Simulation summary

PBEsol on r2SCAN+rVV10 geometries predicts that rutile TiO2 ((100) film strained 25% of the way to the lattice of IrO2, space group P42/mnm, the ideal rutile cell's axes) (remark: not checked against measurements; its symmetry isn't settled) has a site-averaged aa component of the Ti Born effective charge tensor of 6.41 e, a site-averaged b-axis Born effective charge of titanium of 6.41 e, a ⟨Z*$_{cc}$⟩ of Ti of 7.62 e, a site-averaged aa component of the O Born effective charge tensor of -3.21 e, a site-averaged b-axis Born effective charge of oxygen of -3.21 e and a ⟨Z*$_{cc}$⟩ of O of -3.81 e. PBEsol on r2SCAN+rVV10 geometries predicts that a rutile TiO$_2$ supercell (8 formula units) containing 1 oxygen vacancy and 2 Lu substituting for Ti (lowest arrangement found, stress-free, space group Imm2, the ideal rutile cell's axes a ≤ b) (remark: not checked against measurements) has a site-averaged aa component of the Ti Born effective charge tensor of 5.24 e, a site-averaged b-axis Born effective charge of titanium of 5.24 e, a ⟨Z*$_{cc}$⟩ of Ti of 5.97 e, a site-averaged aa component of the Lu Born effective charge tensor of 4.03 e, a site-averaged b-axis Born effective charge of lutetium of 4.03 e and a ⟨Z*$_{cc}$⟩ of Lu of 4.69 e. PBEsol on r2SCAN+rVV10 geometries gives a rutile TiO$_2$ supercell (8 formula units) containing 1 oxygen vacancy and 2 Y substituting for Ti (lowest arrangement found, (110) film clamped to the lattice of MoO2, space group P1, the ideal rutile cell's axes a ≤ b) (remark: not checked against measurements; the rutile cell is partly reconstructed; functionals give different space groups; for one orientation of the dopants) a site-averaged aa component of the Ti Born effective charge tensor of 4.40 e, a site-averaged b-axis Born effective charge of titanium of 4.62 e, a ⟨Z*$_{cc}$⟩ of Ti of 5.64 e, a site-averaged aa component of the Y Born effective charge tensor of 3.94 e, a site-averaged b-axis Born effective charge of yttrium of 3.98 e and a ⟨Z*$_{cc}$⟩ of Y of 3.70 e. PBEsol on r2SCAN+rVV10 geometries predicts that rutile TiO2 with 2 Ga for Ti and 2 interstitial Li in 8 formula units (lowest arrangement found, stress-free, space group C2, the ideal rutile cell's axes a ≤ b) (remark: not checked against measurements; functionals give different forms of the rutile cell) has a site-averaged aa component of the Ti Born effective charge tensor of 4.84 e, a site-averaged b-axis Born effective charge of titanium of 4.81 e, a ⟨Z*$_{cc}$⟩ of Ti of 6.60 e, a site-averaged aa component of the Ga Born effective charge tensor of 3.40 e, a site-averaged b-axis Born effective charge of gallium of 3.19 e and a ⟨Z*$_{cc}$⟩ of Ga of 4.05 e. PBEsol on r2SCAN+rVV10 geometries gives the rutile phase of TiO$_2$ ((101) film at -1% biaxial strain, space group P21/c, the ideal rutile cell's axes) (remark: not checked against measurements) a site-averaged aa component of the Ti Born effective charge tensor of 6.39 e, a site-averaged b-axis Born effective charge of titanium of 6.34 e, a ⟨Z*$_{cc}$⟩ of Ti of 7.60 e, a site-averaged aa component of the O Born effective charge tensor of -3.20 e, a site-averaged b-axis Born effective charge of oxygen of -3.17 e and a ⟨Z*$_{cc}$⟩ of O of -3.80 e. PBEsol on r2SCAN+rVV10 geometries gives perovskite-phase SrTiO$_3$ with La occupying 2 of the Sr sites and Ga occupying 2 of the Ti sites in 8 formula units (one quasi-random cell, stress-free, space group Amm2, pseudocubic axes a ≤ b ≤ c) (remark: not checked against measurements; its symmetry isn't settled) a site-averaged aa component of the Ti Born effective charge tensor of 6.93 e, a site-averaged b-axis Born effective charge of titanium of 6.55 e, a ⟨Z*$_{cc}$⟩ of Ti of 6.55 e, a site-averaged aa component of the Ga Born effective charge tensor of 3.38 e, a site-averaged b-axis Born effective charge of gallium of 4.13 e and a ⟨Z*$_{cc}$⟩ of Ga of 4.13 e. PBEsol on r2SCAN+rVV10 geometries gives a (100) superlattice of rutile TiO2 and SnO2 (5 and 1 cation planes in turn, stress-free, space group P2/m, the ideal rutile cell's axes) (remark: not checked against measurements; the rutile cell can't hold a distortion that may lower it) a site-averaged aa component of the Ti Born effective charge tensor of 5.70 e, a site-averaged b-axis Born effective charge of titanium of 6.12 e, a ⟨Z*$_{cc}$⟩ of Ti of 7.66 e, a site-averaged aa component of the Sn Born effective charge tensor of 6.21 e, a site-averaged b-axis Born effective charge of tin of 4.94 e and a ⟨Z*$_{cc}$⟩ of Sn of 4.31 e. PBEsol on r2SCAN+rVV10 geometries gives the rutile phase of TiO$_2$ ((001) film clamped to the lattice of WO2, space group I-4, the ideal rutile cell's axes a ≤ b) (remark: not checked against measurements) a site-averaged aa component of the Ti Born effective charge tensor of 4.80 e, a site-averaged b-axis Born effective charge of titanium of 4.80 e, a ⟨Z*$_{cc}$⟩ of Ti of 7.19 e, a site-averaged aa component of the O Born effective charge tensor of -2.40 e, a site-averaged b-axis Born effective charge of oxygen of -2.40 e and a ⟨Z*$_{cc}$⟩ of O of -3.60 e. PBEsol on r2SCAN+rVV10 geometries predicts that a rutile TiO$_2$ supercell (8 formula units) containing 1 oxygen vacancy and 2 Sc substituting for Ti (lowest arrangement found, (110) film at +2% biaxial strain, space group Imm2, the ideal rutile cell's axes a ≤ b) (remark: not checked against measurements; for one orientation of the dopants) has a site-averaged aa component of the Ti Born effective charge tensor of 5.46 e, a site-averaged b-axis Born effective charge of titanium of 5.46 e, a ⟨Z*$_{cc}$⟩ of Ti of 6.26 e, a site-averaged aa component of the Sc Born effective charge tensor of 4.21 e, a site-averaged b-axis Born effective charge of scandium of 4.21 e and a ⟨Z*$_{cc}$⟩ of Sc of 4.91 e. PBEsol on r2SCAN+rVV10 geometries predicts that a rutile TiO$_2$ supercell (12 formula units) containing 1 oxygen vacancy and 2 Ga substituting for Ti (lowest arrangement found, stress-free, space group Pmm2, the ideal rutile cell's axes a ≤ b) (remark: not checked against measurements) has a site-averaged aa component of the Ti Born effective charge tensor of 5.68 e, a site-averaged b-axis Born effective charge of titanium of 5.68 e, a ⟨Z*$_{cc}$⟩ of Ti of 7.20 e, a site-averaged aa component of the Ga Born effective charge tensor of 3.74 e, a site-averaged b-axis Born effective charge of gallium of 3.74 e and a ⟨Z*$_{cc}$⟩ of Ga of 3.38 e. PBEsol on r2SCAN+rVV10 geometries gives rutile TiO2 with 1 Hf for Ti in 8 formula units ((101) film clamped to the lattice of RuO2, space group P-1, the ideal rutile cell's axes) (remark: not checked against measurements; for one orientation of the dopants) a site-averaged aa component of the Ti Born effective charge tensor of 6.38 e, a site-averaged b-axis Born effective charge of titanium of 6.07 e, a ⟨Z*$_{cc}$⟩ of Ti of 7.36 e, a site-averaged aa component of the Hf Born effective charge tensor of 6.14 e, a site-averaged b-axis Born effective charge of hafnium of 5.79 e and a ⟨Z*$_{cc}$⟩ of Hf of 7.03 e. PBEsol on r2SCAN+rVV10 geometries gives rutile TiO2 with 2 Sc for Ti and 1 O vacancy in 8 formula units (lowest arrangement found, (110) film clamped to the lattice of IrO2, space group Imm2, the ideal rutile cell's axes a ≤ b) (remark: not checked against measurements; for one orientation of the dopants) a site-averaged aa component of the Ti Born effective charge tensor of 5.30 e, a site-averaged b-axis Born effective charge of titanium of 5.30 e, a ⟨Z*$_{cc}$⟩ of Ti of 5.99 e, a site-averaged aa component of the Sc Born effective charge tensor of 4.31 e, a site-averaged b-axis Born effective charge of scandium of 4.31 e and a ⟨Z*$_{cc}$⟩ of Sc of 4.87 e. PBEsol on r2SCAN+rVV10 geometries gives Ti-site-substituted SrTiO$_3$ in the perovskite structure (6 Hf per 8 f.u.) (one quasi-random cell, stress-free, space group P21, pseudocubic axes a ≤ b ≤ c) (remark: not checked against measurements) a site-averaged aa component of the Ti Born effective charge tensor of 6.04 e, a site-averaged b-axis Born effective charge of titanium of 6.08 e, a ⟨Z*$_{cc}$⟩ of Ti of 5.70 e, a site-averaged aa component of the O Born effective charge tensor of -2.84 e, a site-averaged b-axis Born effective charge of oxygen of -2.84 e and a ⟨Z*$_{cc}$⟩ of O of -2.74 e. PBEsol on r2SCAN+rVV10 geometries predicts that Ti-site-substituted SrTiO$_3$ in the perovskite structure (1 Zr per 4 f.u.) ((001) film at 0% biaxial strain, space group P1, pseudocubic axes a ≤ b) (remark: not checked against measurements; for one orientation of the dopants) has a site-averaged aa component of the Ti Born effective charge tensor of 6.52 e, a site-averaged b-axis Born effective charge of titanium of 6.53 e, a ⟨Z*$_{cc}$⟩ of Ti of 6.27 e, a site-averaged aa component of the O Born effective charge tensor of -3.00 e, a site-averaged b-axis Born effective charge of oxygen of -3.01 e and a ⟨Z*$_{cc}$⟩ of O of -2.98 e. PBEsol on r2SCAN+rVV10 geometries gives Al-doped, O-deficient anatase TiO$_2$ (2 Al_Ti + 1 V_O in 16 f.u.) (one quasi-random cell, stress-free, space group P1, the ideal anatase cell's axes a ≤ b) (remark: not checked against measurements) a site-averaged aa component of the Ti Born effective charge tensor of 6.25 e, a site-averaged b-axis Born effective charge of titanium of 5.92 e, a ⟨Z*$_{cc}$⟩ of Ti of 5.41 e, a site-averaged aa component of the Al Born effective charge tensor of 3.69 e, a site-averaged b-axis Born effective charge of aluminum of 3.12 e and a ⟨Z*$_{cc}$⟩ of Al of 3.49 e. PBEsol on r2SCAN+rVV10 geometries predicts that perovskite BaTiO3 with 2 La for Ba and 1 Ba vacancy in 8 formula units (lowest arrangement found, stress-free, space group Cm, pseudocubic axes a ≤ b ≤ c) (remark: not checked against measurements) has a site-averaged aa component of the Ti Born effective charge tensor of 6.66 e, a site-averaged b-axis Born effective charge of titanium of 6.66 e, a ⟨Z*$_{cc}$⟩ of Ti of 6.66 e, a site-averaged aa component of the O Born effective charge tensor of -3.16 e, a site-averaged b-axis Born effective charge of oxygen of -3.15 e and a ⟨Z*$_{cc}$⟩ of O of -3.15 e. PBEsol on r2SCAN+rVV10 geometries gives an anatase cell of 8 TiO$_2$ units in which tungsten replaces 1 of the titanium atoms and nitrogen replaces 2 of the oxygen atoms (lowest arrangement found, stress-free, space group Cm, the ideal anatase cell's axes a ≤ b) (remark: not checked against measurements) a site-averaged aa component of the Ti Born effective charge tensor of 6.59 e, a site-averaged b-axis Born effective charge of titanium of 6.44 e, a ⟨Z*$_{cc}$⟩ of Ti of 5.72 e, a site-averaged aa component of the W Born effective charge tensor of 6.29 e, a site-averaged b-axis Born effective charge of tungsten of 6.57 e and a ⟨Z*$_{cc}$⟩ of W of 6.01 e. PBEsol on r2SCAN+rVV10 geometries gives a rutile (100) TiO$_2$/SiO$_2$ SL (2 and 2 cation planes in turn, stress-free, space group Pmn21, the ideal rutile cell's axes) (remark: not checked against measurements) a site-averaged aa component of the Ti Born effective charge tensor of 4.33 e, a site-averaged b-axis Born effective charge of titanium of 4.78 e, a ⟨Z*$_{cc}$⟩ of Ti of 7.62 e, a site-averaged aa component of the Si Born effective charge tensor of 5.06 e, a site-averaged b-axis Born effective charge of silicon of 4.46 e and a ⟨Z*$_{cc}$⟩ of Si of 4.18 e. PBEsol on r2SCAN+rVV10 geometries gives a (001) superlattice of rutile TiO2 and SnO2 (2 and 2 cation planes in turn, stress-free, space group P-421m, the ideal rutile cell's axes a ≤ b) (remark: not checked against measurements) a site-averaged aa component of the Ti Born effective charge tensor of 6.37 e, a site-averaged b-axis Born effective charge of titanium of 6.37 e, a ⟨Z*$_{cc}$⟩ of Ti of 6.29 e, a site-averaged aa component of the Sn Born effective charge tensor of 4.17 e, a site-averaged b-axis Born effective charge of tin of 4.17 e and a ⟨Z*$_{cc}$⟩ of Sn of 5.41 e. PBEsol on r2SCAN+rVV10 geometries gives a (100) superlattice of rutile TiO2 and SiO2 (3 and 1 cation planes in turn, stress-free, space group P2/m, the ideal rutile cell's axes) (remark: not checked against measurements) a site-averaged aa component of the Ti Born effective charge tensor of 5.24 e, a site-averaged b-axis Born effective charge of titanium of 5.36 e, a ⟨Z*$_{cc}$⟩ of Ti of 7.63 e, a site-averaged aa component of the Si Born effective charge tensor of 5.80 e, a site-averaged b-axis Born effective charge of silicon of 5.23 e and a ⟨Z*$_{cc}$⟩ of Si of 4.24 e. PBEsol on r2SCAN+rVV10 geometries gives (Ga, H) co-doped anatase TiO$_2$ (1 Ga_Ti + 1 H_i in 8 f.u.) (lowest arrangement found, stress-free, space group P1, the ideal anatase cell's axes a ≤ b) (remark: not checked against measurements) a site-averaged aa component of the Ti Born effective charge tensor of 6.44 e, a site-averaged b-axis Born effective charge of titanium of 6.18 e, a ⟨Z*$_{cc}$⟩ of Ti of 5.35 e, a site-averaged aa component of the Ga Born effective charge tensor of 3.95 e, a site-averaged b-axis Born effective charge of gallium of 3.53 e and a ⟨Z*$_{cc}$⟩ of Ga of 3.96 e. PBEsol on r2SCAN+rVV10 geometries predicts that rutile-phase TiO$_2$ with 1 substitutional Sn on the Ti sublattice per 8-formula-unit supercell ((110) film clamped to the lattice of SnO2, space group Cm, the ideal rutile cell's axes a ≤ b) (remark: not checked against measurements) has a site-averaged aa component of the Ti Born effective charge tensor of 5.57 e, a site-averaged b-axis Born effective charge of titanium of 5.57 e, a ⟨Z*$_{cc}$⟩ of Ti of 6.23 e, a site-averaged aa component of the Sn Born effective charge tensor of 4.82 e, a site-averaged b-axis Born effective charge of tin of 4.82 e and a ⟨Z*$_{cc}$⟩ of Sn of 5.18 e. PBEsol on r2SCAN+rVV10 geometries predicts that a rutile (001) TiO$_2$/SiO$_2$ SL (2 and 1 cation planes in turn, stress-free, space group P21/c, the ideal rutile cell's axes a ≤ b) (remark: not checked against measurements) has a site-averaged aa component of the Ti Born effective charge tensor of 5.76 e, a site-averaged b-axis Born effective charge of titanium of 5.78 e, a ⟨Z*$_{cc}$⟩ of Ti of 6.93 e, a site-averaged aa component of the Si Born effective charge tensor of 4.59 e, a site-averaged b-axis Born effective charge of silicon of 4.59 e and a ⟨Z*$_{cc}$⟩ of Si of 4.92 e. PBEsol on r2SCAN+rVV10 geometries predicts that Pb-substituted Ruddlesden-Popper Sr$_2$TiO$_4$ (1 Pb on Sr sites per 4 f.u.) (stress-free, space group Cm, the ideal Ruddlesden-Popper cell's axes a ≤ b) (remark: not checked against measurements) has a site-averaged aa component of the Ti Born effective charge tensor of 7.05 e, a site-averaged b-axis Born effective charge of titanium of 6.95 e, a ⟨Z*$_{cc}$⟩ of Ti of 5.19 e, a site-averaged aa component of the O Born effective charge tensor of -3.02 e, a site-averaged b-axis Born effective charge of oxygen of -2.99 e and a ⟨Z*$_{cc}$⟩ of O of -2.72 e.